## D019 Fe<sub>3</sub>Ga, uud spin arrangement
PBEsol results
mean nearest-neighbor separation: 2.469 Å

## Na<sub>6</sub>CdS<sub>4</sub> (P6<sub>3</sub>mc, No. 186), in the unit cell of Na<sub>6</sub>FeS<sub>4</sub>
r2SCAN results
mean nearest-neighbor separation: 2.601 Å
average nearest-neighbor distance at the 4-coordinate Cd site: 2.499 Å

## LaPtNiIn2 (P4/nmm), on the lattice of LaPtPdIn2
PBEsol results
mean nearest-neighbor separation: 2.788 Å
average nearest-neighbor distance at the 4-coordinate Ni site: 2.563 Å

## CsCl-type PdCu
r2SCAN results
mean nearest-neighbor separation: 2.581 Å
lattice parameter along the a axis: 2.980 Å
average nearest-neighbor distance at the 8-coordinate Cu site: 2.581 Å
lab value: a = 2.96 Å (β, cP2)

## SnSe (tin(II) selenide) (I4/mmm, No. 139), in the unit cell of PbSe
r2SCAN+rVV10 results
mean nearest-neighbor separation: 2.691 Å
average nearest-neighbor distance at the 5-coordinate Sn site: 3.001 Å

## C<sub>11</sub>H<sub>13</sub>ClN<sub>2</sub>O (P-1, No. 2), uniaxially strained by +1.5% along [100], zero transverse strain
HSE06+D3 results
mean nearest-neighbor separation: 1.155 Å
minimum distance from O to its nearest neighbors: 1.004 Å
maximum first-shell O–neighbour separation r<sub>max</sub>: 1.004 Å

## Fe<sub>5</sub>Ni<sub>6</sub>Al (Immm, No. 71), uniaxially strained by +1.5% along [001], zero transverse strain
PBEsol results
mean nearest-neighbor separation: 2.458 Å
minimum distance from Ni to its nearest neighbors: 2.437 Å
maximum first-shell Ni–neighbour separation r<sub>max</sub>: 2.563 Å

## FePd<sub>2</sub>Au (P4/mmm, No. 123), spin spiral, turn angle 120°
PBEsol results
mean nearest-neighbor separation: 2.642 Å

## AuCoCl<sub>3</sub> (Cmc2<sub>1</sub>, No. 36), in the unit cell of AgCoCl<sub>3</sub>
r2SCAN+D3(BJ) results
mean nearest-neighbor separation: 2.282 Å
average nearest-neighbor distance at the 5-coordinate Au site: 2.821 Å

## ScHSSe (Cmc2<sub>1</sub>, No. 36), ε<sub>biax</sub> = +3% in the (010) plane, all other strains zero
r2SCAN+D3(BJ) results
mean nearest-neighbor separation: 2.041 Å
minimum distance from S to its nearest neighbors: 2.612 Å
maximum first-shell S–neighbour separation r<sub>max</sub>: 2.630 Å

## Ca<sub>5</sub>Au<sub>4</sub>Ga (P4/mmm, No. 123), in the unit cell of Ca<sub>5</sub>Au<sub>4</sub>Mg
r2SCAN results
mean nearest-neighbor separation: 3.185 Å
average nearest-neighbor distance at the 14-coordinate Ga site: 3.442 Å

## BaYCuS2Te (Cmcm), on the lattice of BaLaCuS2Te
PBEsol results
mean nearest-neighbor separation: 2.594 Å
average nearest-neighbor distance at the 10-coordinate Y site: 3.169 Å

## TiAl3-type Pd3In (I4/mmm), +3% uniaxial strain along [100], other dimensions held
r2SCAN results
mean nearest-neighbor separation: 2.793 Å
minimum distance from Pd to its nearest neighbors: 2.789 Å
maximum first-shell Pd–neighbour separation r<sub>max</sub>: 2.962 Å

## In<sub>4</sub>AlP<sub>3</sub>Sb<sub>2</sub> (Imm2, No. 44), in the unit cell of In<sub>4</sub>AlAs<sub>3</sub>Sb<sub>2</sub>
r2SCAN results
mean nearest-neighbor separation: 2.657 Å
average nearest-neighbor distance at the 4-coordinate P site: 2.619 Å

## CsNbCl<sub>3</sub> (P6<sub>3</sub>/mmc, No. 194), in the unit cell of CsVCl<sub>3</sub>
r2SCAN results
mean nearest-neighbor separation: 2.804 Å
average nearest-neighbor distance at the 6-coordinate Nb site: 2.598 Å

## CaPt3CuB (#191), same cell size and shape as CaNi3CuB
PBEsol results
mean nearest-neighbor separation: 2.261 Å
average nearest-neighbor distance at the 2-coordinate Pt site: 2.066 Å